Ag2CuPO4 (space group P1); r2SCAN meta-GGA; rms displacement along one axis at 0 K (Ag): 0.049 Å; rms displacement along one axis at 0 K (Cu): 0.047 Å; rms displacement along one axis at 0 K (P): 0.043 Å; rms displacement along one axis at 0 K (O): 0.064 Å